Computed values

molybdenum by PBEsol → average DOS within approximately ±0.4 eV of the Fermi level 0.664 states/eV per atom